Within GGA-PBEsol, neutral V_Te in ordered ZnSe₀.₅Te₀.₅ (space group P4̄m2) (supercell of 32 atoms) is found to have an avg. 1NN radial relaxation around the defect (+ outward, − inward) of -0.155 Å and a maximum change in position of a host atom of 0.828 Å.